## Sc$_5$Ir$_4$Ga(110) slab (P4/mmm), 6.8 Å thin film
GGA-PBEsol results
surface energy: 1.79 J/m²

## Ru$_2$CoNi$_2$Al$_3$(11-20) slab (R3m), 4.1 Å thin film
GGA-PBEsol results
surface energy: 2.26 J/m²

## La2PtN2 (I4/mmm), (001) surface, 12.6 Å film
GGA-PBEsol results
surface energy: 1.45 J/m²

## Mn3Ga (P63/mmc), (10-10) surface, 13.2 Å film
GGA-PBEsol results
remark: not the ground state; doubtful
surface energy: 1.69 J/m²

## FeRhS$_4$(010) slab (P2$_1$/c), 5.5 Å thin film
PET-OMat-S (machine-learned potential) results
surface energy: 0.60 J/m²

## ordered In$_{0.5}$Ga$_{0.5}$P(010) slab (Cm), 10.0 Å thin film
HISS results
remark: doubtful: it includes the strain energy of another functional's geometry
surface energy: 0.82 J/m²

## Ti$_6$Ni$_7$(10-11) slab (R-3m), 8.1 Å thin film
r²SCAN results
surface energy: 2.48 J/m²

## ScCuOS(100) slab (P4/nmm), 10.8 Å thin film
GGA-PBEsol results
remark: doubtful: the cells may differ in a second way, such as a distortion that only some of them made, so their differences needn't come from the stated change
surface energy: 0.84 J/m²